First-principles data

Q: What does ωB97X-D3(BJ) give for the protolytic elimination of HF from Al(NH2)F2 + NH3 to form Al(NH2)2F in the gas phase?
A: The Al-N distance (new bond in the first product) is 1.76 Å, the Al-N Mayer bond order (new bond in the first product) is 1.21, the Hirshfeld charge on the Al in the first product is 0.67 e, the H-F distance (new bond in the second product) is 0.93 Å and the H-F Mayer bond order (new bond in the second product) is 0.97.